DFT results

Ga_As substitutional defect near the Al2O3/In0.5Ga0.5As(110) interface, 9.1 Å into the In0.5Ga0.5As from interface 2, the lower (110) face of In0.5Ga0.5As against Al2O3, at a site bonded to 2 Ga + 2 In / TASK (remark: one site in one model; shallow levels aren't counted) / stable charge with the Fermi level at the VBM of In0.5Ga0.5As: 0.00 e / stable charge with the Fermi level at the CBM of In0.5Ga0.5As: -2 e